- Pb₃C₂Ge (Imm2, orthorhombic): DFT-PBEsol (remark: without LO-TO splitting) highest optical phonon frequency at Γ 475 cm-1
- Sn₇Ge (I4̄2m, tetragonal): PET-OMAD-S (machine-learned potential) (remark: without LO-TO splitting) highest optical phonon frequency at Γ 154 cm-1
- Zr₃TiBi₂P₂ (P3m1, trigonal): DFT-PBEsol (remark: without LO-TO splitting) highest optical phonon frequency at Γ 393 cm-1
- Mg₄GeSe₅ (I4/m, tetragonal), biaxially strained by +1% in the (001) plane: DFT-PBEsol (remark: without LO-TO splitting) highest optical phonon frequency at Γ 220 cm-1
- K₂TeBr₄I₂ (I4/m, tetragonal), (001) biaxial strain, ε∥ = +3%, ε⊥ = 0: DFT-PBEsol (remark: without LO-TO splitting) highest optical phonon frequency at Γ 179 cm-1
- AlB₄N₅ (I4̄m2, tetragonal), biaxially strained by -2.25% in the (001) plane: DFT (r2SCAN) (remark: without LO-TO splitting) highest optical phonon frequency at Γ 1253 cm-1
- MnFe₂Al₃ (P4/mmm, tetragonal), at a pressure of 12 GPa: DFT-PBEsol (remark: without LO-TO splitting) highest optical phonon frequency at Γ 392 cm-1
- Al₈PAs₃Sb₄ (R3m, rhombohedral): DFT-PBEsol (remark: without LO-TO splitting) highest optical phonon frequency at Γ 423 cm-1
- MgB2C2 (I4/mcm): PET-OMAD-S (machine-learned potential) (remark: without LO-TO splitting) highest optical phonon frequency at Γ 1423 cm-1
- CsSrInCl₆ (P312, trigonal): r²SCAN+D3(BJ) (remark: without LO-TO splitting) highest optical phonon frequency at Γ 265 cm-1
- Zn₃SSe₂ (P3m1, trigonal): DFT (r2SCAN) (remark: without LO-TO splitting) highest optical phonon frequency at Γ 331 cm-1
- Zr₂NiPb (P2₁/m, monoclinic), in the Zr₂NiGe lattice: DFT (r2SCAN) (remark: without LO-TO splitting) highest optical phonon frequency at Γ 261 cm-1
- CuAlSnS₄ (I4̄, tetragonal), in the CuAlSnSe₄ lattice: MACE-MPA-0 (machine-learned potential) (remark: without LO-TO splitting) highest optical phonon frequency at Γ 345 cm-1
- MgAuCuSn (F-43m), on the lattice of MgNiCuSn: DFT (r2SCAN) (remark: without LO-TO splitting) highest optical phonon frequency at Γ 289 cm-1
- Ba₂Sc₂O₅ (P4/mmm, tetragonal), at a pressure of 3 GPa: hybrid DFT (HSE06) (remark: without LO-TO splitting) highest optical phonon frequency at Γ 763 cm-1
- BaPt₂Cu₄ (I4/mmm, tetragonal): MACE-MPA-0 (machine-learned potential) (remark: without LO-TO splitting) highest optical phonon frequency at Γ 198 cm-1